Computed values

Task: estimate the vdW-DF-C09 result for FeCr<sub>2</sub>S<sub>2</sub>Se<sub>2</sub> (C2/m) (biaxially strained by +0.8% in the (001) plane).
Answer: magnetic moment 0.29 μB/atom

Q: What does GGA-PBEsol give for NbWV2O8 (Cmm2) (+2.4% biaxial strain in the (100) plane, other dimensions held)?
A: The magnetic moment is 0.33 μB/atom.

Q: What does DFT-LDA give for Th2MnN3 (C2/m)?
A: The magnetic moment is 0.00 μB/atom.

Q: What does r²SCAN give for the manganese bismuth lead oxide Mn<sub>2</sub>Bi<sub>2</sub>Pb<sub>4</sub>O<sub>13</sub> (Imm2)?
A: The magnetic moment is 0.29 μB/atom.

Q: What does LDA (VWN) give for a two-dimensional structure of hafnium vanadium sulfide HfVS<sub>4</sub>?
A: The magnetic moment is 0.12 μB/atom.

Task: estimate the GGA-PBEsol result for maricite-type NaMnPO<sub>4</sub> (biaxially strained by -1.5% in the (100) plane) (remark: not the ground state).
Answer: magnetic moment 0.71 μB/atom

Task: estimate the LAK result for the niobium tungsten chromium nitride Nb<sub>2</sub>WCrN<sub>4</sub> (Fmm2).
Answer: magnetic moment 0.22 μB/atom

Task: estimate the WC result for the manganese telluride MnTe (P6<sub>3</sub>/mmc) (+6.75% [11-20]/[0001] shear strain).
Answer: magnetic moment 0.00 μB/atom